Calculated properties

Task: estimate the PBEsol + defect scattering theory result for an Al$_{\mathrm{Nb}}$ center in Nb$_3$Al (triniobium aluminide) (Pm$\bar{3}$n) (remark: not checked against measurements; the lattice has imaginary phonons in one or more functionals).
Answer: Δρ$_0$/c in the dilute limit 20.9 μΩ cm per at.%